Simulation summary

formula; symmetry; case; method; theoretical bandgap energy [eV]
TiMoTe4; -; sheet; r2SCAN+rVV10; 0.0
PbSn3O4; Cm; -; GW (G0W0 from PBE); 1.7
ordered Sc0.25Ga0.5Al0.25N; Cm; -; LDA; 1.4
Zn2Ta2O7; Fd-3m; -; HSE06@PBE; 3.2